{"compound": "GaBSb2", "space_group": "R3m", "system": "(11-20) surface, 8.0 Å film", "method": "r²SCAN", "E_vac − E_VBM [eV]": 4.81}